Computed values

Compound; Space group; Case; Functional; Remark; Theoretical photodiode band gap [eV]
SiSe2; Ibam; wavelength: 248, thickness: 2000, diameter: 50, bias: 3, gap: HSE06, bands: semilocal; HSE06, with r²SCAN's spin-orbit correction; -; 3.25
CoAuO2; P63/mmc; wavelength: 530, thickness: 600, diameter: 10, bias: 0.5, gap: HSE06, bands: semilocal; HSE06, with r²SCAN's spin-orbit correction; -; 1.31
Al32O47; C2; wavelength: 193, thickness: 2000, diameter: 50, bias: 3, gap: HSE06, bands: semilocal; HSE06, without spin-orbit coupling; -; 4.84
rhombohedral MgGe₄Se₂; R3̄m; wavelength: 850, thickness: 1500, diameter: 30, bias: 3, gap: HSE06, bands: hse06; HSE06, with r²SCAN's spin-orbit correction; -; 0.76
orthorhombic HgGeSe₃; C222₁; wavelength: 470, thickness: 500, diameter: 20, bias: 1.2, gap: HSE06, bands: semilocal; HSE06, with r²SCAN's spin-orbit correction; -; 1.61
ZnBeO2; Pna21; wavelength: 193, thickness: 1200, diameter: 40, bias: 3, gap: HSE06, bands: semilocal; HSE06, without spin-orbit coupling; -; 4.70
monoclinic MoO₃; P2₁; wavelength: 355, thickness: 2000, diameter: 50, bias: 3, gap: HSE06, bands: semilocal; HSE06, with r²SCAN's spin-orbit correction; -; 2.80
tetragonal Ba₄SrO₅; I4/mmm; wavelength: 248, thickness: 2000, diameter: 80, bias: 5, gap: HSE06, bands: semilocal; HSE06, with r²SCAN's spin-orbit correction; -; 3.34
cubic Y2O3; Ia-3; wavelength: 193, thickness: 2000, diameter: 50, bias: 3, gap: HSE06, bands: semilocal; HSE06, with r²SCAN's spin-orbit correction; -; 5.65
orthorhombic HgZn₂Te₃; Imm2; wavelength: 670, thickness: 2500, diameter: 30, bias: 5, gap: HSE06, bands: semilocal; HSE06, with r²SCAN's spin-orbit correction; -; 1.04
HfGe2N4; R-3m; wavelength: 450, thickness: 2000, diameter: 50, bias: 3, gap: HSE06, bands: semilocal; HSE06, with r²SCAN's spin-orbit correction; -; 2.62
monoclinic Pd₅P₈S₂; P2₁/c; wavelength: 630, thickness: 500, diameter: 5, bias: 0, gap: HSE06, bands: semilocal; HSE06, with r²SCAN's spin-orbit correction; -; 1.32
hexagonal TlSbO₃; P6₃22; -; HSE06, with r²SCAN's spin-orbit correction; -; 3.15
trigonal Sr₃Ca₆Sn₂GeS₁₂; P3m1; -; HSE06, with r²SCAN's spin-orbit correction; -; 1.24
tetragonal BaCd₂Zn₂Se₅; P4̄m2; wavelength: 355, thickness: 2000, diameter: 80, bias: 5, gap: HSE06, bands: semilocal; HSE06, with r²SCAN's spin-orbit correction; -; 2.11
monoclinic Ca₄MgAl₁₀C₁₀; C2/m; wavelength: 405, thickness: 400, diameter: 20, bias: 0.8, gap: HSE06, bands: semilocal, shift: 0.094; HSE06, with a shift set by hand; with an input set by hand; 1.90